Relaxed structures from a DFT study of the gas-phase protolysis SnCl2 + CH3CH2OH → Sn(CH3CH2O)Cl + HCl

They can include metastable forms and fragments. Learned potentials proposed many of the starting structures.

A free molecule (2 C, 1 Cl, 5 H, 1 O and 1 Sn atoms, singlet), relaxed in ωB97X-D3(BJ):
10
pbc="F F F"
Sn -2.086 0.782 1.575
C 0.461 -0.894 -0.655
H 0.296 -1.433 0.292
H 1.508 -1.053 -0.959
H -0.196 -1.328 -1.426
C 0.173 0.589 -0.479
H 0.385 1.134 -1.416
H 0.827 1.007 0.305
O -1.194 0.814 -0.161
Cl -0.172 0.383 2.924

The reactants' complex (2 C, 2 Cl, 6 H, 1 O and 1 Sn atoms, singlet), relaxed in ωB97X-D3(BJ):
12
pbc="F F F"
Sn -0.252 0.3 -2.417
Cl 0.884 2.168 -1.449
Cl 1.716 -0.9 -3.109
C -1.11 0.269 1.149
H -1.124 0.687 2.167
H -1.888 -0.507 1.081
H -1.352 1.087 0.452
C 0.257 -0.307 0.852
H 1.03 0.477 0.866
H 0.524 -1.096 1.573
O 0.222 -0.909 -0.466
H 1.093 -1.27 -0.7
